DFT results

According to LDA, rhombohedral cesium hexachloroniobate(V) in R$\bar{3}$ (under 8 GPa pressure) has a lowest optical-branch frequency at the BZ center (negative for an imaginary mode) of 89.02 cm^-1.
At the HSE06 level, hexagonal EuZnSi in P6$_{3}$/mmc shows a lowest optical-branch frequency at the BZ center (negative for an imaginary mode) of 74.73 cm^-1.
According to PET-OMAD-S (machine-learned potential), tetragonal TaTi$_{3}$C$_{2}$N$_{2}$ in I4/mmm has a lowest optical-branch frequency at the BZ center (negative for an imaginary mode) of 168.4 cm^-1.
According to PET-OMat-S (machine-learned potential), Y2NiZn in Fm-3m has a lowest optical-branch frequency at the BZ center (negative for an imaginary mode) of 60.63 cm^-1.